With r2SCAN+rVV10//rev-vdW-DF2, we obtain for the reaction CCHCHCHC* → CHCHCHC* + C* on Ru(0001) precovered with 9.8 O per nm² (1.02 nm² cell) (remark: the same calculation in rev-vdW-DF2 missed its lab check on clean surfaces' barriers; the barrier may be too low, as DFT didn't follow the whole path) an activation barrier from the adsorbed reactant of 2.58 eV, a reverse activation barrier from the separately adsorbed products of 1.18 eV and an energy of the transition state less that on the clean surface, both relative to the gas of 2.68 eV.